Computed values

At the HSE06 + SOC level, Si0.03125Ge0.96875/In0.25Al0.75P on Ge(110) (remark: this method failed a lab check: barrier for electrons) shows an electron barrier from the first layer into the second of -0.0444 eV.
According to r²SCAN+rVV10, TiAl₃(001) deposited on KSmS₂(101̄4) (remark: this method failed a lab check: work of separation) has a work of separation of 0.971 J/m².